freestanding (001)-oriented antipolar Pbca ZrO2 thin film with a thickness of 6 cation layers, indexed with a = 10.1 Å, b = 5.3 Å, c = 5.1 Å, coverage of 5 H2O per 53 Å² on each surface / one-shot HSE06 on r2SCAN+rVV10 orbitals and geometries (remark: the same calculation in r2SCAN+rVV10 missed its lab check; the bare film is only metastable) / adsorption energy per H2O relative to the bare film (negative if favorable) -1.265 eV
a free-standing (100) film of 6 cation layers cut from polar orthorhombic (Pca21) Hf0.5Zr0.5O2, polar axis c, Hf and Zr in alternate planes, with 1 × (O replaced by NH) on each face per 26 Å² cell / r2SCAN on r2SCAN+rVV10 geometries (remark: not checked against measurements; the bare film is only metastable) / surface functionalization energy per O replaced by NH (from the bare film, reactant NH3, byproduct H2O, negative if downhill) 1.092 eV